Computed values

According to DFT-PBEsol, Sc substituting for Ge in FeGe2 (I4/mcm) (1 in 16) has an average DOS within approximately ±0.4 eV of the Fermi level of 0.557 states/eV per atom, a spin polarization ratio near the Fermi energy of -28.65 %, a total magnetic moment per cell of 7.954 Bohr magnetons and a largest atomic spin magnetic moment of 1.313 Bohr magnetons.
At the DFT-HSE06 level, a substitutional Rh atom (RhMo) in body-centered cubic molybdenum (1 out of 32) shows an average DOS within approximately ±0.4 eV of the Fermi level of 0.539 states/eV per atom.
According to SCAN+rVV10, the neutral Pt vacancy (VPt) (site 2 of 5) in In3MoPt12 (P4/mmm, tetragonal) (supercell of 32 atoms) has an average DOS within approximately ±0.4 eV of the Fermi level of 0.588 states/eV per atom.
At the vdW-DF-cx level, Au8Ir (I4/mmm, tetragonal) shows an average DOS within approximately ±0.4 eV of the Fermi level of 0.565 states/eV per atom.
At the r²SCAN+SOC level, a neutral Ti vacancy (site 2 of 3) in Ti4Pt3 (R-3) (28-atom cell) shows an average DOS within approximately ±0.4 eV of the Fermi level of 0.881 states/eV per atom.
According to DFT-HSE06, RuSn2 (I4/mcm, tetragonal) has an average DOS within approximately ±0.4 eV of the Fermi level of 0.461 states/eV per atom.
According to DFT-r2SCAN, neutral Kr in an interstitial position (Kr_i) in CuO7P2Pd (C2, monoclinic) (supercell of 33 atoms) (remark: not the ground state) has an average DOS within approximately ±0.4 eV of the Fermi level of 0.151 states/eV per atom, a spin polarization ratio near the Fermi energy of -28.49 %, a total magnetic moment per cell of 2.984 Bohr magnetons and a largest atomic spin magnetic moment of 0.726 Bohr magnetons.
At the HSEsol level, a neutral S-on-Mo antisite in WTiMo2S8 (Imm2) (24-atom cell) shows an average DOS within approximately ±0.4 eV of the Fermi level of 0.229 states/eV per atom.
At the r²SCAN+SOC level, a neutral Pt-on-Ir antisite defect (PtIr) in IrPt2Sc4Zn (R-3m, rhombohedral) (supercell of 32 atoms) shows an average DOS within approximately ±0.4 eV of the Fermi level of 0.523 states/eV per atom.
At the r²SCAN+rVV10 level, NbS8Se2Sn4 (P-3m1, trigonal) shows an average DOS within approximately ±0.4 eV of the Fermi level of 0.171 states/eV per atom.
At the DFT-HSE06 level, Tl on the In site (TlIn) (site 1 of 5) in Ca3In12Sn (P4/mmm, tetragonal) (1 out of 24) shows an average DOS within approximately ±0.4 eV of the Fermi level of 0.423 states/eV per atom.
According to DFT-r2SCAN, neutral interstitial In (In_i) in In7Sn2 (P-31m, trigonal) (supercell of 27 atoms) has an average DOS within approximately ±0.4 eV of the Fermi level of 0.454 states/eV per atom.